Formula; Space group; Case; Theory; Computed band gap [eV]
Hf2OsIn intermetallic; P4/mmm, #123; lattice parameters set to Hf2FeIn values; WC; 0.0
ordered Zr0.5Ti0.5N; C2, #5; biaxially strained by -4.5% in the (010) plane, cell otherwise fixed; HSEsol; 0.0
LuGa2Al2 intermetallic; I4/mmm, #139; +2% equibiaxial strain in (001); HSEsol; 0.0
YInCu2O2Se2; P4mm, #99; -; LAK; 0.0